Calculated properties

r2SCAN meta-GGA predicts that gold-197 Mössbauer spectra of Al₁₂AuLa₄ in Im-3m has a quadrupole splitting ΔE_Q of Au of 0.00 mm/s.
r2SCAN meta-GGA predicts that BiMg₄ in I4/m has a mean atomic volume of 23.9 Å³/atom.